{"compound": "wurtzite CdSe", "space_group": "P6_3mc, #186", "system": "+0.75% uniaxial deformation along [11-20]", "method": "HSE06 hybrid DFT", "calculated minimum direct band gap [eV]": 1.551, "observed": "unstrained CdSe (P63mc): band gap = 1.74 eV (300 K)"}
{"compound": "Sr2PtZn", "space_group": "P4/mmm", "method": "DFT-LDA", "cell volume per atom [A^3/atom]": 24.6}
{"compound": "TaTi3Au2 intermetallic", "space_group": "Amm2, #38", "method": "DFT (PBEsol)", "bulk modulus B0 [GPa]": 161}
{"compound": "AuHg2AlS4", "space_group": "I-42m", "method": "PET-OMat-S+D3(BJ) (machine-learned potential)", "formation energy from the elements [eV per atom]": -0.43}
{"compound": "Ga4NP3", "space_group": "Pmm2, #25", "method": "HSE06 hybrid DFT", "calculated minimum direct band gap [eV]": 0.728}
{"compound": "TiPt3 intermetallic", "space_group": "I4/mmm, #139", "method": "r2SCAN meta-GGA", "formation energy from the elements [eV per atom]": -0.88}
{"compound": "K2H2Se", "space_group": "C2/c, #15", "method": "r2SCAN meta-GGA", "cell volume per atom [A^3/atom]": 22.8}
{"compound": "MnGeN2", "space_group": "P6_3/mmc, #194", "method": "PET-OMat-S (machine-learned potential)", "Voigt–Reuss–Hill shear modulus [GPa]": 103.3, "VRH Young's modulus [GPa]": 251.6, "single-crystal elastic constant C11 [GPa]": 227.4, "single-crystal elastic constant C12 [GPa]": 71.43, "single-crystal elastic constant C13 [GPa]": 93.05, "single-crystal elastic constant C33 [GPa]": 432.4}
{"compound": "Y2LuAlO (yttrium lutetium aluminum oxide)", "space_group": "P4/mmm, #123", "system": "at 15 GPa", "method": "MACE-MPA-0 (machine-learned potential)", "cell volume per atom [A^3/atom]": 18.2}
{"compound": "Bi2Te5 (bismuth telluride)", "space_group": "C2/m, #12", "method": "rev-vdW-DF2", "cell volume per atom [A^3/atom]": 36.2}
{"compound": "La2Zn2I (lanthanum zinc iodide)", "space_group": "P-6m2, #187", "method": "r2SCAN meta-GGA", "mass density [g/cm3]": 6.208, "avg. NN distance rNN [Å]": 2.985, "lattice parameter a [Å]": 4.423, "c-axis length [Å]": 8.455, "mean distance between the zinc site and the 3 closest atoms [Å]": 2.553}
{"compound": "ordered Mg1.5Zn0.5In", "space_group": "P4/mmm, #123", "method": "HSE06 hybrid DFT", "calculated VBM–CBM gap [eV]": 0.00}
{"compound": "ZnScAlSe3Te", "space_group": "P1", "method": "DFT (PBEsol)", "harmonic mean of the directional hole effective masses [m0]": 0.911, "Voigt–Reuss–Hill shear modulus [GPa]": 12.56, "VRH Young's modulus [GPa]": 33.27, "Poisson's ratio (Hill)": 0.325, "polycrystalline longitudinal elastic wave velocity vl [km s⁻¹]": 3.295}
{"compound": "PbSe (lead selenide)", "space_group": "I4/mmm, #139", "method": "rVV10", "calculated VBM–CBM gap [eV]": 0.36, "observed": "PbSe (rocksalt, Fm-3m): band gap = 0.26 eV (direct)"}
{"compound": "LuScAl4S8 (lutetium scandium aluminum sulfide)", "space_group": "C2/m, #12", "method": "DFT (PBEsol)", "density of states within about 0.4 eV of the Fermi energy [states/eV per atom]": 0.331, "Voigt–Reuss–Hill shear modulus [GPa]": 27.44, "VRH Young's modulus [GPa]": 73.95, "Poisson's ratio (Hill)": 0.348, "polycrystalline longitudinal elastic wave velocity vl [km s⁻¹]": 5.722, "transverse acoustic velocity vT in polycrystalline form [km s⁻¹]": 2.765}
{"compound": "ordered Sn0.25Si0.75", "space_group": "R-3m, #166", "method": "r2SCAN meta-GGA", "calculated minimum direct band gap [eV]": 0.559}
{"compound": "VNi3Se4", "space_group": "P-43m", "method": "HSE06 hybrid DFT", "density of states within about 0.2 eV of the Fermi energy [states/eV per atom]": 0.976}
{"compound": "LuZrGe (lutetium zirconium germanide)", "space_group": "P4/nmm, #129", "method": "PET-OMAD-S (machine-learned potential)", "remark": "without LO-TO splitting", "top zone-centre optical mode [cm^-1]": 239}
{"compound": "Na2CaGeCl6", "space_group": "R3, #146", "system": "under biaxial strain of -2.25% in the (0001) plane", "method": "r2SCAN meta-GGA", "frequency of the lowest Γ-point optical mode (negative values denote imaginary frequencies) [cm^-1]": 77.20, "relative permittivity εr (electronic contribution, averaged over directions)": 3.139, "orientationally averaged refractive index in the long-wavelength limit": 1.772, "birefringence Δn (ne − no)": 0.021}
{"compound": "CdMgZnSSe2", "space_group": "Cc", "method": "DD-r²SCANH", "calculated minimum direct band gap [eV]": 3.291}
{"compound": "Ba4LiZn intermetallic", "space_group": "P4/mmm, #123", "method": "r2SCAN meta-GGA", "ρ(300 K) [uOhm cm]": 89.8}
{"compound": "LaInTe (lanthanum indium telluride)", "space_group": "P4/nmm, #129", "method": "HSE06 hybrid DFT", "remark": "without LO-TO splitting", "top zone-centre optical mode [cm^-1]": 154}
{"compound": "In3SbSe2", "space_group": "I4/mmm", "system": "+2.4% uniaxial strain along [110]", "method": "DFT (PBEsol)", "remark": "without LO-TO splitting", "top zone-centre optical mode [cm^-1]": 156}
{"compound": "CaCdZn2Te4 (calcium cadmium zinc telluride)", "space_group": "R3m, #160", "method": "r²SCAN+D3(BJ)-ATM", "electron band mass [m0]": 0.13}